According to vdW-DF3-opt1, CdAsP in I2_12_12_1 (remark: doubtful: it includes the strain energy of another functional's geometry) has a formation enthalpy of -0.06 eV per atom.
At the r2SCAN level, Ag2In2Se3Te in C2 shows a formation enthalpy of -0.49 eV per atom.
According to LDA, Au2PdZn in P4/mmm has a formation enthalpy of -0.21 eV per atom.
According to RPA@r2SCAN, KClF in I4/mmm has a formation enthalpy of -1.97 eV per atom.